First-principles data

Y2Ir3Ga (P6_3/mmc) | PET-MAD-S 1.6 (machine-learned potential) | arithmetic mean of the Voigt and Reuss shear moduli: 67.15 GPa | aggregate Young's modulus Y (VRH): 176.4 GPa | C11: 274.5 GPa | C12: 99.20 GPa | C13: 97.64 GPa | C33: 279.8 GPa
HfSnSSe3 (P3m1), neutral Se vacancy (site 1 of 6), 36-atom cell | B1WC | calculated width of the largest electronic gap close to EF: 1.102 eV | calculated HOMO-LUMO energy gap ΔEHL: 1.102 eV
TmIr2 (Fd-3m) | r2SCAN (remark: doubtful: the cells may be in different spin or electronic states, so their differences needn't come from the stated change) | D(E) averaged from about 0.4 eV below to about 0.4 eV above EF: 2.012 states/eV per atom | spin polarization around the Fermi energy: -65.89 % | largest local magnetic moment (spin contribution): 1.605 μB
VAlO3 (P2_1/m) | HSE06 (remark: not the ground state) | cell volume per atom: 11 A^3/atom
MgLaSn (P6_3/mmc) | r2SCAN | cell length a: 4.979 angstrom | length of lattice vector c: 7.793 angstrom
CaPt3Al2 (P6/mmm), Sc dopant on a Ca site (ScCa), 16.7% Sc-doped | PBEsol | D(E) averaged from about 0.4 eV below to about 0.4 eV above EF: 0.318 states/eV per atom
ZnPS3 (R-3), 2D sheet, 2-layer | HSE06+D3 | average nearest-neighbor distance: 2.126 angstrom | thickness t measured between outermost atomic centres: 9.822 angstrom | average spacing between adjacent layers: 6.619 angstrom
Zr3NiCu2Al3 (P-62m), (10-10) facet, 11.2 Å thick film | HSE06 (remark: doubtful: it includes the strain energy of another functional's geometry) | surface energy per unit area: 2.1 J/m^2